Simulation summary

Calculations on a hydroxyl's O at an O vacancy holding two H (charge +2) in low-density a-InGaZnO₄ model with ρ = 5.24 g·cm⁻³ with r2SCAN ΔSCF (remark: a learned potential made the glass; without the cell's charged background, about 0.2 eV higher per unit of positive charge; some sites include a lasting rearrangement of the glass) yield an O 1s core-level shift (CLS) averaged over 8 sites and referenced to the mean O binding energy in the defect-free film of 1.53 eV, a shift in O 1s core-electron binding energy (ΔCEBE) from the O average of the film without defects, minimum of 8 sites of 0.87 eV and an O 1s BE shift vs. the defect-free film's O mean (highest of 8 sites) of 2.33 eV.